{"compound": "VRe7", "space_group": "P4/mmm", "method": "PBEsol", "elastic constant C33 [GPa]": 457.2, "elastic constant C44 [GPa]": 173.4, "Poisson's ratio (Hill average)": 0.344, "longitudinal speed of sound in a polycrystal [km/s]": 5.243, "transverse speed of sound in a polycrystal [km/s]": 2.559, "elastic Debye temperature [K]": 351.6}
{"compound": "MgTl2P2", "space_group": "P6_3/mmc", "method": "PBEsol", "elastic constant C33 [GPa]": 103.3, "elastic constant C44 [GPa]": 13.83, "Poisson's ratio (Hill average)": 0.314, "longitudinal speed of sound in a polycrystal [km/s]": 3.407, "transverse speed of sound in a polycrystal [km/s]": 1.773, "elastic Debye temperature [K]": 205.6}
{"compound": "ordered Na0.5Li0.5VS2", "space_group": "P-3m1", "system": "lattice parameters set to NaLiTa2S4 values", "method": "rVV10", "elastic constant C33 [GPa]": 109.0, "elastic constant C44 [GPa]": 30.85, "Poisson's ratio (Hill average)": 0.197, "longitudinal speed of sound in a polycrystal [km/s]": 5.884, "transverse speed of sound in a polycrystal [km/s]": 3.615, "elastic Debye temperature [K]": 461.5}
{"compound": "GaPd6Te", "space_group": "P4/mmm", "method": "PBEsol", "elastic constant C33 [GPa]": 221.2, "elastic constant C44 [GPa]": 63.39, "Poisson's ratio (Hill average)": 0.370, "longitudinal speed of sound in a polycrystal [km/s]": 4.609, "transverse speed of sound in a polycrystal [km/s]": 2.096, "elastic Debye temperature [K]": 283.5}